Calculated properties

Formula; Symmetry; Theory; Result
ScRh2PtB; No. 123; r2SCAN meta-GGA; "permittivity at 633 nm (ε1) 11; permittivity at 633 nm (ε2) 27"
Sr2Zn3Al4Sn; P-4m2; r2SCAN meta-GGA; "unscreened plasma energy of free electrons 4.49 eV; least unscreened plasma energy over polarisations 2.16 eV; lowest plasmon 12.55 eV; sunlight absorbed by an opaque piece 40 %; daylight through a 10 nm film 16 %; width of hyperbolic range 0.00 eV"
ZrCu2Al5; No. 139; r2SCAN meta-GGA; "quadrupole coupling size (Cu) 4.09 MHz; highest NQR line (Cu) 2.04 MHz"
Ca4ScGa5; No. 123; r2SCAN meta-GGA; "states at the Fermi level per eV per atom of its element (Ca 3d) 0.28; states at the Fermi level per eV per atom of its element (Sc 3d) 0.69; states at the Fermi level per eV per atom of its element (Ga 4s) 0.043; states at the Fermi level per eV per atom of its element (Ga 4p) 0.40"
RbBrO3; No. 160; r2SCAN meta-GGA; "field gradient Vzz (Rb) 1.72 ×10²¹ V/m²; field gradient's asymmetry (Rb) 0.00; quadrupole coupling size (Rb) 5.55 MHz; highest NQR line (Rb) 2.78 MHz; field gradient Vzz (Br) -46.1 ×10²¹ V/m²; field gradient's asymmetry (Br) 0.00"
Na2MnRuO6; No. 14; r2SCAN+U; "resistivity times mean free path along worst axis 25.7 ×10⁻¹⁶ Ω m²; spin polarisation of current -71 %"
BaCa2Au9; No. 166; r2SCAN meta-GGA; "colour CIELAB (L*) 81; colour CIELAB (a*) 8; colour CIELAB (b*) 10; colour CIELAB (C*) 13"
SrZnIrO5; No. 15; r2SCAN meta-GGA; volume 13.1 Å³ per atom
Hf6Zr3N; No. 36; r2SCAN meta-GGA; states at the Fermi level 0.64 per eV per atom
C19H14FN3O3; No. 2; r2SCAN+rVV10; "energy above hull 360 meV/atom; cohesive energy 5.16 eV/atom; density 1.47 g/cm³"
La2MgSb2; No. 127; r2SCAN+rVV10; "reflectance (450 nm) 42 %; reflectance (550 nm) 43 %; reflectance (633 nm) 48 %; reflectance (650 nm) 48 %"
Ca2PdGa7; No. 115; r2SCAN meta-GGA; "interband ε2 (0.5 eV) 42; interband ε2 (0.75 eV) 40; interband ε2 (1 eV) 27; interband ε2 (1.25 eV) 21; interband ε2 (1.5 eV) 18; interband ε2 (2 eV) 28"
SrScIn; No. 129; r2SCAN meta-GGA; "sunlight absorbed by an opaque piece 52 %; daylight through a 10 nm film 31 %; width of hyperbolic range 0.00 eV; mean interband ε2 from 800 to 2500 nm 23"
SrPt2Si2; No. 129; r2SCAN meta-GGA; "colour CIELAB (L*) 83; colour CIELAB (a*) -3; colour CIELAB (b*) 16; colour CIELAB (C*) 16"
Na2MgHfS4; No. 10; r2SCAN meta-GGA; "nearest neighbours (Hf–S) 2.53 Å; nearest neighbours (Mg–S) 2.60 Å; nearest neighbours (Na–S) 2.80 Å"
KLiTlBr3; No. 11; r2SCAN+rVV10; formation energy -1.51 eV per atom
Sr3Pt8In; R3m; r2SCAN meta-GGA; "states at the Fermi level per eV per atom of its element (Sr 4d) 0.14; states at the Fermi level per eV per atom of its element (Pt 5d) 0.37; states at the Fermi level per eV per atom of its element (In 5s) 0.022; states at the Fermi level per eV per atom of its element (In 5p) 0.27"
HfPdIn2; No. 123; r2SCAN meta-GGA; states at Fermi level with spin-orbit coupling 0.33 per eV per atom
Sc2Pt2Zn; No. 127; r2SCAN meta-GGA; "reflectance (450 nm) 51 %; reflectance (550 nm) 55 %; reflectance (633 nm) 56 %; reflectance (650 nm) 56 %"
Ca5LaZn6; No. 65; r2SCAN meta-GGA; "interband ε2 (3 eV) 5.9; interband ε2 (5 eV) 3.9"
Ta4Ru5In; No. 123; r2SCAN meta-GGA; mean interband ε2 from 800 to 2500 nm 31
KAlBr6; P1; r2SCAN+rVV10; "mean Bader charge (K) 0.86 e; mean Bader charge (Al) 2.36 e; mean Bader charge (Br) -0.54 e"
Bi2HgF12; No. 2; r2SCAN+rVV10; "electron mass (at 17° from the normal to the ac plane) 0.65 m_e; electron mass (at 11° from a) 0.70 m_e; electron mass (at 5° from the normal to the ab plane) 0.71 m_e"
MnTi4Te8; No. 166; r2SCAN+rVV10; "sizes of spin moments (with spin-orbit coupling, Mn) 4.36 μB; net spin moment (with spin-orbit coupling) 6.89 μB per formula unit"
Ga2Al; P4/mmm; r2SCAN meta-GGA; "permittivity at 633 nm (ε1) -37; permittivity at 633 nm (ε2) 20"
Ni7As2Te; No. 139; r2SCAN meta-GGA; density 8.76 g/cm³
VRuAu; P4/nmm; r2SCAN meta-GGA; mean interband ε2 from 800 to 2500 nm 61
Ca3BrCl5; No. 65; HSE06 hybrid DFT; computed band gap 6.45 eV
ordered Sr0.5Ca0.5AuSb; No. 164; r2SCAN+rVV10; computed band gap 0.00 eV
Zr2BiP; R3m; r2SCAN meta-GGA; computed band gap 0.00 eV
RbAgCuBr6; Cm; r2SCAN+rVV10; formation energy -0.68 eV per atom
Cs4CrS4; No. 137; r2SCAN+rVV10; "electrons per atom (filled shells, Cs 5p) 6.0; band centre from the valence band top (filled shells, Cs 5p) -8.68 eV; electrons per atom (filled shells, Cr 3d) 4.8; band centre from the valence band top (filled shells, Cr 3d) -2.43 eV; electrons per atom (filled shells, S 3p) 5.0; band centre from the valence band top (filled shells, S 3p) -1.96 eV"